Compound  Space group  Method  Remark  Result
fluorite-type nickel disilicide  -  DFT-r2SCAN  doubtful  near-Fermi-level density of states (DOS, window half-width ≈ 0.4 eV) 0.238 states/eV per atom
Ge$_2$Bi$_2$S$_5$  Cm  DFT-r2SCAN  -  density 5.250 g/cm³; average nearest-neighbor distance 2.510 Å; cell length a 12.50 Å; b-axis lattice constant 5.555 Å; length of lattice vector c 8.727 Å; conventional-cell β 131.0 deg